According to HSE06 hybrid DFT, MgZn2Te3 [Cmc21] has a calculated smallest valence-to-conduction band separation at the same k-point of 2.68 eV.
At the r2SCAN+U level, Cu11Mn13O32 [R32, no. 155] shows a largest atom-resolved magnetic moment of 4.16 μ_B, a saturation magnetisation μ_0M_s of 0.57 T and a min(E_non-FM) − E_FM of -21 meV per magnetic atom.
According to AMSET without the carriers' screening of phonons (r2SCAN's bands fitted to HSE06's, with spin-orbit coupling), AsInTeZn [R3m, no. 160] has a μ_h (AMSET, 600 K) of 62 cm²/Vs, an AMSET power factor S²σ at optimal hole doping at 600 K of 20.6 μW/(cm K²), a S (AMSET, p = 10¹⁹ cm⁻³, T = 600 K) of 354 μV/K, a ZT_max (p-type, T = 600 K, κ_ph assumed) of 0.74, a hole mobility μ_h at 600 K along the second-highest-mobility axis (AMSET) of 62 cm²/Vs and a hole POP scattering rate at 600 K (undoped crystal) of 55.0 per ps.
At the HSE06 hybrid DFT level, Cu2HgIn2S5 [C222_1, no. 20] shows a net spin moment of 0.0 Bohr magnetons per atom.
At the r2SCAN meta-GGA level, Ag2AsCuS4 [Pmn2_1, no. 31] shows a modulus of rigidity of 19 GPa and a Young's modulus of 53 GPa.
At the r2SCAN meta-GGA level, HfIrCu [Pnma] shows a modulus of rigidity of 38 GPa and a Young's modulus of 106 GPa.
According to r2SCAN meta-GGA, a (01-2) slab of K2O7Te3 [P-1, no. 2] has an E_vac − E_VBM of 5.8 eV.
According to r2SCAN+rVV10, Al2Ca3P4 [C2/c, no. 15] has a bulk modulus K of 64 GPa.
According to r2SCAN meta-GGA, ErNi4P2 [P42/mnm] has an electrical resistivity of a square nanowire 8 nm wide at 300 K (r2SCAN, with any SOC correction) of 49.0 μΩ-cm, a r2SCAN Drude scattering time τ of electrons at 300 K, including any SOC correction of 14.5 fs, a ρ_ph(77 K) from Ziman's formula (r2SCAN, with any SOC correction) of 5.81 μΩ-cm, an unscreened plasma frequency (r2SCAN, spin-orbit corrected where applicable) of 2.66 eV, a r2SCAN phonon-limited temperature coefficient of resistivity α at 300 K with any correction for spin-orbit coupling of 0.383 % per K and a resistivity anisotropy ρ_max/ρ_min of 1.56.
At the r2SCAN+rVV10 level, P2Pb2Se6 [P2_1/c, no. 14] shows a V/N of 26 Å^3/atom.
At the AMSET without the carriers' screening of phonons (r2SCAN's bands fitted to HSE06's, with spin-orbit coupling) level, AgMg2GaS4 [I-42m] shows a μ_h (AMSET, 600 K) of 1 cm²/Vs, an AMSET power factor S²σ at optimal hole doping at 600 K of 5.0 μW/(cm K²), a S (AMSET, p = 10¹⁹ cm⁻³, T = 600 K) of 608 μV/K, a ZT_max (p-type, T = 600 K, κ_ph assumed) of 0.27, a hole mobility μ_h at 600 K along the second-highest-mobility axis (AMSET) of 1 cm²/Vs and a hole POP scattering rate at 600 K (undoped crystal) of 470.9 per ps.
According to r2SCAN meta-GGA, BaO6Pb2Sr [Pmc2_1, no. 26] has a r2SCAN phonon thermal conductivity in the a direction at 300 K from Boltzmann transport theory of 2.27 W/mK, a BTE-calculated b-direction phonon thermal conductivity κ_ph at 300 K in r2SCAN of 2.18 W/mK, a lattice thermal conductivity along the c axis at 300 K (BTE, r2SCAN) of 2.24 W/mK, a κ-weighted median phonon MFP (r2SCAN, BTE, 300 K) of 12.9 nm, a r2SCAN-BTE orientationally averaged lattice thermal conductivity at 300 K in the isotopically pure limit of 2.23 W/mK and a four-phonon scattering fraction for heat-carrying modes at 300 K from the Boltzmann transport equation with r2SCAN of 13.3 %.
According to AMSET (on r2SCAN's bands), Cd8Te7S [P-42m] (light: sun, lifetime: 1, gap: HSE06, bands: semilocal) has an electron mobility (μ_e) of the cell's absorber of 597.8 cm²/Vs and a hole mobility (μ_h) of the cell's absorber of 42.1 cm²/Vs.
At the Boltzmann equation in PET-OMat, on a structure that the potential relaxed and DFT didn't level, Mn3(AsO4)2 [I-4] (temperature: 300) shows an average fractional linewidth Γ/ω at T = 300 K from the phonon BTE with an ML potential of 3.50 %, a proportion of lattice thermal conductivity due to interband phonon tunnelling at 300 K (Boltzmann transport, machine-learned interatomic potential) of 37.25 %, a four-phonon scattering fraction for heat-carrying phonons at 300 K (BTE, MLIP) of 10.3 % and a Λ at κ_cum/κ_L = 0.5 (MLP-based phonon BTE, 300 K) of 15.8 nm.
According to r2SCAN+rVV10, corundum-type Mg4O9Ta2 has a modulus of rigidity of 87 GPa and a Young's modulus of 223 GPa.
According to Boltzmann equation in r2SCAN, with O's mass set to 36, La2O2Te [I4/mmm, no. 139] (temperature: 300, mass of: O, mass: 36.0) has a wave-like tunneling fraction of the lattice thermal conductivity at 300 K from the Boltzmann transport equation in r2SCAN with the mass of one element altered of 1.30 %, a Γ_4ph/Γ_total of heat-carrying phonons at 300 K (r2SCAN, BTE, mass of one element changed) of 12.8 %, a phonon MFP at 50% κ_L accumulation at 300 K from the r2SCAN BTE with the atomic mass of one element modified of 21.7 nm, a BTE-calculated LTC along the a axis at 300 K using r2SCAN with one element assigned a different mass of 9.26 W/mK, a phonon thermal conductivity along the b axis at T = 300 K from r²SCAN Boltzmann transport calculations with the mass of one atomic species modified of 9.26 W/mK and a κ_L along c at 300 K (r2SCAN BTE, mass of one atomic species changed) of 3.53 W/mK.